Calculated properties

WOCl4 in I4, at 300 K by r²SCAN+rVV10 => κ_L along a 0.77 W m⁻¹ K⁻¹, κ_lat (b axis) 0.77 W m⁻¹ K⁻¹, κ_ph ∥ c 4.5 W m⁻¹ K⁻¹
Ga2MnMgO6 in R3, no. 146, at 300 K by r²SCAN+U => phononic part of the thermal conductivity 12 W m⁻¹ K⁻¹, κ_lat without phonon-isotope scattering 12 W m⁻¹ K⁻¹, κ_ph with boundary scattering for 100 nm grains 6.6 W m⁻¹ K⁻¹, phononic thermal diffusivity 3.9 mm²/s, C_V 3.11 MJ/(m³ K), heat-capacity-weighted anharmonic phonon linewidth as a percentage of frequency 1.4
MnCoSe2 in P-4m2, no. 115, at 300 K by r²SCAN+rVV10 => phononic part of the thermal conductivity 3.9 W m⁻¹ K⁻¹, κ_lat without phonon-isotope scattering 4.0 W m⁻¹ K⁻¹, κ_ph with boundary scattering for 100 nm grains 2.8 W m⁻¹ K⁻¹, phononic thermal diffusivity 2.2 mm²/s, C_V 1.79 MJ/(m³ K), heat-capacity-weighted anharmonic phonon linewidth as a percentage of frequency 1.8
Mg2GeSe4 in I-42m, no. 121, at 600 K by r²SCAN+rVV10 => phononic part of the thermal conductivity 1.9 W m⁻¹ K⁻¹, κ_lat without phonon-isotope scattering 1.9 W m⁻¹ K⁻¹, κ_ph with boundary scattering for 100 nm grains 1.5 W m⁻¹ K⁻¹, phononic thermal diffusivity 1.3 mm²/s, C_V 1.50 MJ/(m³ K), heat-capacity-weighted anharmonic phonon linewidth as a percentage of frequency 2.9